{"compound": "Au4N3Cl3", "space_group": "C2", "method": "SCAN", "remark": "doubtful: it includes the strain energy of another functional's geometry", "formation energy [eV/atom]": 0.70}
{"compound": "ordered Hf0.5Ti0.5C", "space_group": "R-3m", "system": "neutral interstitial O (O_i), 28-site supercell, all Δμ = 0 relative to the elemental phases", "method": "PBE", "remark": "doubtful: it includes the strain energy of another functional's geometry", "formation energy [eV]": 1.75}
{"compound": "Ti2NCl", "space_group": "P-6m2", "method": "PBE", "bulk modulus [GPa]": 138}
{"compound": "chalcopyrite CdSnP2", "space_group": "I-42d", "method": "RPBE", "volume [Å³/atom]": 27.0}
{"compound": "InGa2Al3P6 (indium gallium aluminum phosphide)", "space_group": "Cm", "method": "rev-vdW-DF2", "remark": "doubtful: it includes the strain energy of another functional's geometry", "energy of mixing from GaAlP2 and InAlP2 in the R3m structure [meV/atom]": -1.651}
{"compound": "Cu2GaAlO4", "space_group": "P-3m1", "system": "neutral Cu-on-Ga antisite, under -1.2% of biaxial strain in the (0001) plane, 32-atom cell", "method": "PBEsol", "remark": "doubtful: the moment doesn't fit the electron count, so bands are partly filled on this k-mesh", "net spin moment of the cell [μB]": 1.639, "largest spin moment on one atom [μB]": 0.697}
{"compound": "intermetallic RuRhAl2(110) surface", "space_group": "P4/mmm", "system": "4.2 Å thin film", "method": "PBEsol", "mean distance to the nearest neighbour [Å]": 2.545, "distance between the film's outermost nuclei [Å]": 2.112, "shortest distance between two atoms [Å]": 2.544}
{"compound": "CdHgSeTe", "space_group": "R3m", "system": "Se-site Bi (Bi_Se), 1 out of 7", "method": "PBEsol", "remark": "doubtful: it includes the strain energy of another functional's geometry", "substitution energy [eV]": 1.87}
{"compound": "MoReS4 (molybdenum rhenium sulfide)", "space_group": "Cm", "method": "PBE+D3(BJ)", "lattice constant a [Å]": 12.14, "lattice constant b [Å]": 3.115, "lattice constant c [Å]": 5.455, "density [g/cm³]": 6.685, "mean distance to the nearest neighbour [Å]": 2.385, "β of the conventional cell [°]": 98.70}
{"compound": "HfSeTe", "space_group": "P3m1", "system": "freestanding sheet, 1L", "method": "PBE", "density of states within about 0.2 eV of the Fermi level [states/eV per atom]": 0.211}
{"compound": "NbSi3C4", "space_group": "P3m1", "system": "Si-site Ga (Ga_Si) (site 2 of 3), 1 out of 12", "method": "PBE", "remark": "doubtful: it includes the strain energy of another functional's geometry", "substitution energy [eV]": 1.28}
{"compound": "AlInGa2S6 (aluminum indium gallium sulfide)", "space_group": "R3", "system": "neutral antisite In on the Ga sublattice (In_Ga) (site 1 of 2), 30-site supercell, all Δμ = 0 relative to the elemental phases", "method": "r²SCAN", "remark": "doubtful: it includes the strain energy of another functional's geometry", "formation energy [eV]": 0.06}